DFT results

formula  space group  functional  polycrystalline longitudinal sound velocity [km/s]  polycrystalline shear wave velocity [km/s]  Θ_D (elastic) [K]
AuAg3In2  Pm, No. 6  GGA-PBEsol  3.418  1.521  193.3